DFT results

formula, space group, theory, remark, result
Ga2TeSH2, P1, PET-OMat-S+D3(BJ) (machine-learned potential), -, highest zone-centre vibration of the computed cell 4147 cm⁻¹
orthorhombic In1 Ni2 Sn5 Sr2, Amm2, MACE-MPA-0 (machine-learned potential), -, highest zone-centre vibration of the computed cell 212.1 cm⁻¹; energy of mixing from SrNiSn3 and SrNiIn3 in the I4mm structure -6.249 meV/atom
cubic Br4 Cs1 Li3, Pm-3m, AM05, -, highest zone-centre vibration of the computed cell 177.2 cm⁻¹
trigonal As1 Ba1 Be1 H1, P3m1, PBEsol, -, highest zone-centre vibration of the computed cell 1477 cm⁻¹
monoclinic As1 Cl1 Se1, P21/m, r2SCAN+D3(BJ), -, highest zone-centre vibration of the computed cell 275.1 cm⁻¹
tetragonal Al1 Ga1 Li1 Na1 S4, I-4, HSE06, -, highest zone-centre vibration of the computed cell 445.0 cm⁻¹; energy of mixing from LiNaAl2S4 and LiNaGa2S4 in the I-4 structure 1.558 meV/atom
trigonal Ba1 Ca1 Li2 Sb2, P-3m1, PBEsol, doubtful: it relaxed to a cell whose proportions differ from the given one's by over 8%, highest zone-centre vibration of the computed cell 380.3 cm⁻¹
orthorhombic As2 La1 Pd2, Fmmm, PET-OMat-S (machine-learned potential), -, highest zone-centre vibration of the computed cell 226.7 cm⁻¹
orthorhombic Ni3 V1, Fmmm, PET-OMat-S (machine-learned potential), -, highest zone-centre vibration of the computed cell 288.4 cm⁻¹
orthorhombic Ge1 In2 O7 Si1, Imma, r²SCAN, -, highest zone-centre vibration of the computed cell 869.6 cm⁻¹
orthorhombic Ag2 Hg1 Se4 Si1, Pmn21, PBEsol, -, highest zone-centre vibration of the computed cell 406.6 cm⁻¹
tetragonal Ag1 Sn2, I4/mcm, r²SCAN, "doubtful: the k-mesh, or the interpolation on it, may be too coarse", highest zone-centre vibration of the computed cell 154.2 cm⁻¹